Computed values

- La-Pd-Ga compound LaPd2Ga5 (Immm, #71): r²SCAN electrons per atom (filled shells, La 5d) 2.0, band centre from the Fermi level (filled shells, La 5d) -2.64 eV, electrons per atom (filled shells, La 4f) 0.2, band centre from the Fermi level (filled shells, La 4f) -1.57 eV, electrons per atom (filled shells, Pd 4d) 9.2, band centre from the Fermi level (filled shells, Pd 4d) -4.03 eV
- potassium gold silicide (KAu3Si2) (C2/m, #12): r²SCAN electrons per atom (filled shells, K 3p) 6.0, band centre from the Fermi level (filled shells, K 3p) -14.94 eV, electrons per atom (filled shells, Au 5d) 9.6, band centre from the Fermi level (filled shells, Au 5d) -5.14 eV, electrons per atom (filled shells, Si 3p) 3.1, band centre from the Fermi level (filled shells, Si 3p) -3.82 eV
- lithium thallium lanthanum oxide (Li2TlLaO4) (I-42m, #121): r²SCAN electrons per atom (filled shells, Tl 6s) 0.8, band centre from the valence band top (filled shells, Tl 6s) -4.79 eV, electrons per atom (filled shells, Tl 6p) 0.8, band centre from the valence band top (filled shells, Tl 6p) -2.09 eV, electrons per atom (filled shells, La 5d) 1.3, band centre from the valence band top (filled shells, La 5d) -1.84 eV
- La-Cu-Zn-Al compound La2Cu7Zn2Al (P2/m, #10): r²SCAN electrons per atom (filled shells, La 5d) 2.7, band centre from the Fermi level (filled shells, La 5d) -2.31 eV, electrons per atom (filled shells, La 4f) 0.2, band centre from the Fermi level (filled shells, La 4f) -2.19 eV, electrons per atom (filled shells, Cu 3d) 9.7, band centre from the Fermi level (filled shells, Cu 3d) -3.13 eV
- barium tin germanide (Ba3Sn4Ge2) (C2/m, #12): r²SCAN electrons per atom (filled shells, Ba 5p) 5.9, band centre from the Fermi level (filled shells, Ba 5p) -14.29 eV, electrons per atom (filled shells, Sn 5s) 1.5, band centre from the Fermi level (filled shells, Sn 5s) -7.52 eV, electrons per atom (filled shells, Sn 5p) 3.0, band centre from the Fermi level (filled shells, Sn 5p) -2.69 eV
- CaLaMg4Ir2 (Amm2): r²SCAN electrons per atom (filled shells, La 5d) 2.6, band centre from the Fermi level (filled shells, La 5d) -2.23 eV, electrons per atom (filled shells, La 4f) 0.2, band centre from the Fermi level (filled shells, La 4f) -1.76 eV, electrons per atom (filled shells, Ir 5d) 8.7, band centre from the Fermi level (filled shells, Ir 5d) -2.23 eV
- La2CuIn2 (C2/m): r²SCAN electrons per atom (filled shells, La 5d) 2.1, band centre from the Fermi level (filled shells, La 5d) -1.65 eV, electrons per atom (filled shells, La 4f) 0.1, band centre from the Fermi level (filled shells, La 4f) -1.00 eV, electrons per atom (filled shells, Cu 3d) 9.7, band centre from the Fermi level (filled shells, Cu 3d) -2.76 eV
- NiC2N2H4S4 (P21/c): r2SCAN+rVV10 electrons per atom (filled shells, Ni 3d) 8.8, band centre from the valence band top (filled shells, Ni 3d) -1.08 eV, electrons per atom (filled shells, C 2p) 2.0, band centre from the valence band top (filled shells, C 2p) -6.27 eV, electrons per atom (filled shells, N 2p) 4.0, band centre from the valence band top (filled shells, N 2p) -7.58 eV